Calculated properties

- a-Si2N2O (1.7 NH2 nm⁻², 3.4 OH nm⁻², 3.4 NH nm⁻²), etch step (*NH)2(*O)SiF + HF(g) + NH3(g) → (*NH)2SiF2 + *OH + NH3(g) (HF breaking the Si-O back bond, with NH3 as the proton's relay), Si–F = 1.59 Å, Si–O = 1.64 Å and Si–N = 1.69/1.71 Å at the reacting Si before scission of its 1.64 Å bond, 1.18 nm² supercell: r2SCAN+rVV10 (remark: not checked against measurements; a proton is already shared or passed in the adsorbed state; one patch of a glass that a learned potential made; one site of one small amorphous model; the surface is metastable, as it has a lower form) co-adsorption energy of the two reactant molecules (negative if bound) -1.63 eV
- (101)-oriented α-cristobalite SiO2 with 4.9 single surface silanol groups per square nanometer, etch step (*O)SiF2(CH3) + HF(g) + H2O(g) → *OH + H2O(g) + SiF3(CH3)(g) (HF breaking the last Si-O back bond, with H2O as the proton's relay), computational cell spanning 1.63 nm² in the surface plane: HSE06-D3(BJ)//r2SCAN+rVV10 with a CCSD(T) cluster correction (remark: not checked against measurements) co-adsorption energy of the two reactant molecules (negative if bound) -1.24 eV, ΣE(isolated products) − ΣE(isolated reactants) 0.06 eV, reaction energy ΔEr (free reactants to adsorbed products, desorption excluded) -0.93 eV, energy change on desorption of both gaseous product molecules 0.99 eV
- amorphous Si3N4 with 4.3 NH2 and 4.3 NH per nm², etch step (*N)2Si(OH)2 + H2O(g) + H2O(g) → (*N)Si(OH)3 + *NH + H2O(g) (H2O breaking the Si-N back bond, with a second H2O as the proton's relay; once the site has reacted with 1 H2O), at the Si that starts bonded to O at 1.65, O at 1.66, N at 1.74 and N at 1.74 Å, whose 1.74 Å bond breaks, 1.16 nm² cell: HSE06-D3(BJ)//r2SCAN+rVV10 (remark: not checked against measurements; one patch of a glass that a learned potential made; one site of one small amorphous model; the surface is metastable, as it has a lower form) co-adsorption energy of the two reactant molecules (negative if bound) -1.14 eV, rxn energy (sep. reactants → sep. products, best site found) -1.37 eV
- Ge(111) with a monolayer of H (one on each outermost Ge atom), etch step (*Ge)3Ge(OH) + H2O(g) + NH3(g) → (*Ge)2Ge(OH)2 + *GeH + NH3(g) (H2O breaking the Ge-Ge back bond, with NH3 as the proton's relay), computational cell spanning 1.25 nm² in the surface plane: rev-vdW-DF2//r2SCAN+rVV10 (remark: not checked against measurements) co-adsorption energy of the two reactant molecules (negative if bound) -0.87 eV, ΣE(isolated products) − ΣE(isolated reactants) 0.75 eV, rxn energy (sep. reactants → sep. products, best site found) 0.68 eV, reaction energy ΔEr (free reactants to adsorbed products, desorption excluded) 0.54 eV, desorption energy of the gas-phase product 0.21 eV